DFT results

[r2SCAN+U] orthorhombic In3VF6 in Pnnm: electron effective mass = 24.00 m0
[r2SCAN] monoclinic RbAuH4 in C2/c: electron effective mass = 0.66 m0
[r2SCAN+rVV10] rhombohedral PtSe2 in R-3m: electron effective mass = 0.31 m0
[r2SCAN+rVV10] tetragonal YOBr in P4/nmm: electron effective mass = 0.66 m0
[r2SCAN] Na2PbNpO6 in P21/c: electron effective mass = 1.90 m0
[r2SCAN] monoclinic K3YSc2S6 in C2/m: electron effective mass = 0.75 m0
[r2SCAN+U+rVV10] tetragonal K2CrCl4 in P4/mmm: electron effective mass = 9.30 m0
[r2SCAN+rVV10] rhombohedral ZrSnO3 in R-3: electron effective mass = 1.40 m0